DFT results

| crystal | symmetry | system | theory | remark | result |
|---|---|---|---|---|---|
| Sr2ScTiO6 | Fm-3m | - | DFT (r2SCAN) | - | density 4.713 g/cm³; mean distance to the nearest neighbour 2.131 Å; lattice constant a 8.005 Å; mean distance from Sr to its 12 nearest neighbours 2.831 Å |
| Ti2GaGe3 | - | (010) film, about 11 Å thick (on the ordered crystal's own axes), with Hf for the outermost Ti | DFT (PBEsol) | - | work function 4.6 eV |
| Ag7Sn | Fm-3m | neutral Ag-on-Sn antisite, 32-atom cell | DFT (PBEsol) | doubtful | density of states within about 0.4 eV of the Fermi level 0.268 states/eV per atom |
| wurtzite-stannite Ag2HgSe4Sn | - | point defect Sb_Ag, 1 in every 8 substituted | DFT (PBEsol) | doubtful | substitution energy 0.9 eV |
| Ba2HfO4(001) surface | I4/mmm | 13.3 Å slab | DFT-LDA | - | ionization energy 3.4 eV |
| Ta4WTe10 | Cm | Br substituting for Te (site 5 of 10), 1 in 30 | r2SCAN+rVV10 | - | lattice constant a 6.318 Å; lattice constant b 3.648 Å; lattice constant c 35.02 Å; mean distance from the doped site to its 3 nearest neighbours 2.690 Å; change in volume per atom -0.441 % |
| HfNi2Si2 | I4/mmm | point defect Ag_Hf, 1 in every 5 substituted | hybrid DFT (HSE06) | - | density of states within about 0.4 eV of the Fermi level 0.369 states/eV per atom |
| Al2As5BGa2 | Cm | neutral point defect V_Al (site 1 of 2), supercell of 30 atoms | hybrid DFT (HSE06) | - | calculated widest gap near the Fermi level 0.981 eV; calculated gap between filled and empty levels 0.000 eV |
| O6V2Zn(110) surface | Amm2 | 7.4 Å slab | DFT (PBEsol) | - | surface energy 0.3 J/m² |
| Ag2AuTe4V | P-42m | - | hybrid DFT (HSE06) | - | calculated band gap 1.1 eV |
| Hf3S2Se3Te | Cm | - | HSE06+D3 | - | volume 26 Å³ per atom |
| BLa2PdPt6 | R-3m | point defect Y_La, 1 in every 8 substituted | rMS-RPBEl | doubtful: it includes the strain energy of another functional's geometry | substitution energy 0.2 eV |
| SeTe3W2 | Pm | free-standing 2D crystal, thickness of 2 layers | r2SCAN+D3(BJ) | - | mean distance to the nearest neighbour 2.651 Å; height between the outermost atoms 11.02 Å; mean spacing of the layers 7.090 Å |
| Al5Co2Cu2Ir | C2/m | point defect Si_Al (next to 3 Al, 3 Co, 3 Cu and 2 Ir), 1 in every 15 substituted | r2SCAN+SOC | - | density of states within about 0.4 eV of the Fermi level 0.426 states/eV per atom |
| CaSi2SrZn2 | P-3m1 | neutral point defect Si_i, 24-atom simulation cell, with respect to the elemental phases | SevenNet-0 (machine-learned potential) | - | formation energy 1.3 eV |
| CuMg14Nb | P-6m2 | neutral point defect V_Mg (next to 10 Mg and 2 Nb), supercell of 48 atoms | mTASK | - | density of states within about 0.4 eV of the Fermi level 0.386 states/eV per atom |
| Cu6Ni | P-1 | - | HSE12s | - | calculated band gap 0.0 eV |
| AgCu6 | R-3 | - | DFT (r2SCAN) | - | lattice constant a 6.850 Å; lattice constant c 6.361 Å |
| As4Ni4Ti3 | I-42m | point defect Ge_As (site 2 of 2), 1 in every 12 substituted | hybrid DFT (HSE06) | - | calculated widest gap near the Fermi level 0.911 eV; calculated gap between filled and empty levels 0.000 eV |
| MnAsSe2S2 | P-1 | - | DFT-LDA | - | magnetic moment 0.4 μB per atom |
| CeCoGe3 | I4mm | point defect Zr_Ce, 1 in every 5 substituted | SOGGA | doubtful: it includes the strain energy of another functional's geometry | substitution energy 1.5 eV |
| B2IrLaRu(100) surface | I-4m2 | 7.8 Å slab | DFT (PBEsol) | - | work function 4.2 eV |
| AgGaSeSO8 | Cm | - | TASK | - | electron effective mass 0.61 electron masses |
| F12NiV2 | P-1 | free-standing 2D crystal, thickness of 2 layers | DFT (r2SCAN) | - | largest spin moment on one atom 1.755 μB |
| Cl2O4Sr | - | neutral point defect V_O in a sheet, supercell of 28 atoms | DFT (r2SCAN) | doubtful | electron affinity 2.1 eV |
| V2MoCr | Fm-3m | neutral V vacancy, 32-atom cell, from the pure elements | MACE-MPA-0 (machine-learned potential) | - | formation energy 3.5 eV |
| Ge2Ti2V(101) surface | P4/mbm | 7.7 Å slab | rev-vdW-DF2 | - | density of states within about 0.2 eV of the Fermi level 0.855 states/eV per atom |
| Ba2Sr7 | P-3m1 | neutral Ba vacancy, 36-atom cell, Ba-rich | hybrid DFT (HSE06) | doubtful: it includes the strain energy of another functional's geometry | formation energy 0.7 eV |
| BiN2STi4 | P-6m2 | - | WC | - | calculated band gap 0.0 eV |
| tetragonal O3PbTi | P4mm | point defect As_O (1-fold site), 1 in every 18 substituted | r2SCAN+rVV10 | - | net spin moment of the cell 1 μB; largest spin moment on one atom 0.311 μB |
| Ag3PSe4 | I-42m | - | PET-OMAD-S (machine-learned potential) | - | shear modulus (Hill average) 13.15 GPa; Young's modulus (Hill average) 36.61 GPa; elastic constant C11 68.70 GPa; elastic constant C12 51.66 GPa; elastic constant C13 49.88 GPa; elastic constant C33 65.46 GPa |
| CrCu3Pd3(0001) surface | P63/m | 11.0 Å slab | GAM | not the ground state | density of states within about 0.2 eV of the Fermi level 0.678 states/eV per atom; spin polarisation near the Fermi level 55.17 %; largest spin moment on one atom 3.689 μB |